Calculated properties

monoclinic Al₃GaO₈Tl (Cm, No. 8) was studied in MACE-MPA-0 (machine-learned potential), where its E_f equals -2.26 eV per atom.

Within DFT (PBEsol), tetragonal Fe₃OsTa₄ (P4/mmm, No. 123) is found to have an E_f of -0.21 eV per atom.